ZrPd5P (P4/mmm) was studied in r2SCAN, where its PDOS(EF) of zirconium 4d orbitals per eV per atom of Zr equals 0.39, its PDOS(EF) of palladium 4d orbitals per eV per atom of Pd equals 0.22 and its PDOS(EF) of phosphorus 3p orbitals per eV per atom of P equals 0.47.
MgRh2P (Pnma) was studied in r2SCAN, where its PDOS(EF) of rhodium 4d orbitals per eV per atom of Rh equals 0.43 and its PDOS(EF) of phosphorus 3p orbitals per eV per atom of P equals 0.23.
Within r2SCAN, Mg2CoNiAs2 (Ibam) is found to have a PDOS(EF) of cobalt 3d orbitals per eV per atom of Co of 1.00, a PDOS(EF) of nickel 3d orbitals per eV per atom of Ni of 0.76, a PDOS(EF) of arsenic 4s orbitals per eV per atom of As of 0.015 and a PDOS(EF) of arsenic 4p orbitals per eV per atom of As of 0.36.
Within r2SCAN, Zr4CoNiBi2 (Pm) is found to have a PDOS(EF) of zirconium 4d orbitals per eV per atom of Zr of 0.77, a PDOS(EF) of cobalt 3d orbitals per eV per atom of Co of 0.42, a PDOS(EF) of nickel 3d orbitals per eV per atom of Ni of 0.58, a PDOS(EF) of bismuth 6s orbitals per eV per atom of Bi of 0.008 and a PDOS(EF) of bismuth 6p orbitals per eV per atom of Bi of 0.12.
Within r2SCAN, YCu4Ag (F-43m) is found to have a PDOS(EF) of yttrium 4d orbitals per eV per atom of Y of 1.13, a PDOS(EF) of copper 3d orbitals per eV per atom of Cu of 0.19 and a PDOS(EF) of silver 4d orbitals per eV per atom of Ag of 0.026.
Within r2SCAN, ZrTaNb2Co2 (Fmm2) is found to have a PDOS(EF) of zirconium 4d orbitals per eV per atom of Zr of 0.78, a PDOS(EF) of tantalum 5d orbitals per eV per atom of Ta of 0.94, a PDOS(EF) of niobium 4d orbitals per eV per atom of Nb of 0.89 and a PDOS(EF) of cobalt 3d orbitals per eV per atom of Co of 0.68.
Within r2SCAN, Ti6VBi (Amm2) is found to have a PDOS(EF) of titanium 3d orbitals per eV per atom of Ti of 0.64, a PDOS(EF) of vanadium 3d orbitals per eV per atom of V of 0.55, a PDOS(EF) of bismuth 6s orbitals per eV per atom of Bi of 0.013 and a PDOS(EF) of bismuth 6p orbitals per eV per atom of Bi of 0.053.
TiVMoZn (P4mm) was studied in r2SCAN, where its PDOS(EF) of titanium 3d orbitals per eV per atom of Ti equals 0.83, its PDOS(EF) of vanadium 3d orbitals per eV per atom of V equals 1.22, its PDOS(EF) of molybdenum 4d orbitals per eV per atom of Mo equals 0.47 and its PDOS(EF) of zinc 3d orbitals per eV per atom of Zn equals 0.020.
Within r2SCAN+rVV10, LiBa2Ag3Sb4 (P-4m2) is found to have a PDOS(EF) of barium 5d orbitals per eV per atom of Ba of 0.20, a PDOS(EF) of silver 4d orbitals per eV per atom of Ag of 0.097, a PDOS(EF) of antimony 5s orbitals per eV per atom of Sb of 0.029 and a PDOS(EF) of antimony 5p orbitals per eV per atom of Sb of 0.54.
Within r2SCAN, Y2RuIrIn (Imm2) is found to have a PDOS(EF) of yttrium 4d orbitals per eV per atom of Y of 0.43, a PDOS(EF) of ruthenium 4d orbitals per eV per atom of Ru of 0.57, a PDOS(EF) of iridium 5d orbitals per eV per atom of Ir of 0.30, a PDOS(EF) of indium 5s orbitals per eV per atom of In of 0.024 and a PDOS(EF) of indium 5p orbitals per eV per atom of In of 0.43.
Hf4IrPd (P4/mcc) was studied in r2SCAN, where its PDOS(EF) of hafnium 5d orbitals per eV per atom of Hf equals 1.10, its PDOS(EF) of iridium 5d orbitals per eV per atom of Ir equals 0.38 and its PDOS(EF) of palladium 4d orbitals per eV per atom of Pd equals 0.14.
Within r2SCAN, LaInGe (P3m1) is found to have a PDOS(EF) of lanthanum 5d orbitals per eV per atom of La of 0.19, a PDOS(EF) of lanthanum 4f orbitals per eV per atom of La of 0.058, a PDOS(EF) of indium 5s orbitals per eV per atom of In of 0.023, a PDOS(EF) of indium 5p orbitals per eV per atom of In of 0.043, a PDOS(EF) of germanium 4s orbitals per eV per atom of Ge of 0.009 and a PDOS(EF) of germanium 4p orbitals per eV per atom of Ge of 0.10.
Tl3BiPu3Se8 (R-3m) was studied in r2SCAN+rVV10, where its PDOS(EF) of thallium 6s orbitals per eV per atom of Tl equals 0.005, its PDOS(EF) of thallium 6p orbitals per eV per atom of Tl equals 0.015, its PDOS(EF) of bismuth 6s orbitals per eV per atom of Bi equals 0.00, its PDOS(EF) of bismuth 6p orbitals per eV per atom of Bi equals 0.008, its PDOS(EF) of plutonium 6d orbitals per eV per atom of Pu equals 0.085 and its PDOS(EF) of plutonium 5f orbitals per eV per atom of Pu equals 3.42.
Within r2SCAN, Na4Zn2SnGe (Amm2) is found to have a PDOS(EF) of zinc 3d orbitals per eV per atom of Zn of 0.001, a PDOS(EF) of tin 5s orbitals per eV per atom of Sn of 0.002, a PDOS(EF) of tin 5p orbitals per eV per atom of Sn of 0.13, a PDOS(EF) of germanium 4s orbitals per eV per atom of Ge of 0.005 and a PDOS(EF) of germanium 4p orbitals per eV per atom of Ge of 0.12.
Within r2SCAN+rVV10, La4SnSbS2 (P2/m) is found to have a PDOS(EF) of lanthanum 5d orbitals per eV per atom of La of 0.45, a PDOS(EF) of lanthanum 4f orbitals per eV per atom of La of 0.081, a PDOS(EF) of tin 5s orbitals per eV per atom of Sn of 0.001, a PDOS(EF) of tin 5p orbitals per eV per atom of Sn of 0.25, a PDOS(EF) of antimony 5s orbitals per eV per atom of Sb of 0.001 and a PDOS(EF) of antimony 5p orbitals per eV per atom of Sb of 0.093.
Within r2SCAN+rVV10, VTe5 (Cmcm) is found to have a PDOS(EF) of vanadium 3d orbitals per eV per atom of V of 0.13, a PDOS(EF) of tellurium 5s orbitals per eV per atom of Te of 0.006 and a PDOS(EF) of tellurium 5p orbitals per eV per atom of Te of 0.10.
Within r2SCAN+rVV10, NaAuTe (P63/mmc) is found to have a PDOS(EF) of gold 5d orbitals per eV per atom of Au of 0.022, a PDOS(EF) of tellurium 5s orbitals per eV per atom of Te of 0.00 and a PDOS(EF) of tellurium 5p orbitals per eV per atom of Te of 0.057.
Mg6AlO8 (Fm-3m) was studied in r2SCAN, where its PDOS(EF) of aluminum 3p orbitals per eV per atom of Al equals 0.013 and its PDOS(EF) of oxygen 2p orbitals per eV per atom of O equals 0.72.
Sr2RhCu (R3m) was studied in r2SCAN+rVV10, where its PDOS(EF) of strontium 4d orbitals per eV per atom of Sr equals 0.43, its PDOS(EF) of rhodium 4d orbitals per eV per atom of Rh equals 0.69 and its PDOS(EF) of copper 3d orbitals per eV per atom of Cu equals 0.35.
Within r2SCAN, IrInGa (Pnma) is found to have a PDOS(EF) of iridium 5d orbitals per eV per atom of Ir of 0.31, a PDOS(EF) of indium 5s orbitals per eV per atom of In of 0.054, a PDOS(EF) of indium 5p orbitals per eV per atom of In of 0.20, a PDOS(EF) of gallium 4s orbitals per eV per atom of Ga of 0.029 and a PDOS(EF) of gallium 4p orbitals per eV per atom of Ga of 0.19.
Within r2SCAN, Ca3Pd2Ge4 (C2/m) is found to have a PDOS(EF) of calcium 3d orbitals per eV per atom of Ca of 0.33, a PDOS(EF) of palladium 4d orbitals per eV per atom of Pd of 0.27, a PDOS(EF) of germanium 4s orbitals per eV per atom of Ge of 0.031 and a PDOS(EF) of germanium 4p orbitals per eV per atom of Ge of 0.47.
SrRh2GeP (I4mm) was studied in r2SCAN, where its PDOS(EF) of strontium 4d orbitals per eV per atom of Sr equals 0.39, its PDOS(EF) of rhodium 4d orbitals per eV per atom of Rh equals 0.35, its PDOS(EF) of germanium 4s orbitals per eV per atom of Ge equals 0.032, its PDOS(EF) of germanium 4p orbitals per eV per atom of Ge equals 0.33 and its PDOS(EF) of phosphorus 3p orbitals per eV per atom of P equals 0.26.
Within r2SCAN, SrCu6Ga4 (P-6m2) is found to have a PDOS(EF) of strontium 4d orbitals per eV per atom of Sr of 0.66, a PDOS(EF) of copper 3d orbitals per eV per atom of Cu of 0.12, a PDOS(EF) of gallium 4s orbitals per eV per atom of Ga of 0.057 and a PDOS(EF) of gallium 4p orbitals per eV per atom of Ga of 0.46.
BaAuAl2 (R3m) was studied in r2SCAN, where its PDOS(EF) of barium 5d orbitals per eV per atom of Ba equals 0.85, its PDOS(EF) of gold 5d orbitals per eV per atom of Au equals 0.098 and its PDOS(EF) of aluminum 3p orbitals per eV per atom of Al equals 0.57.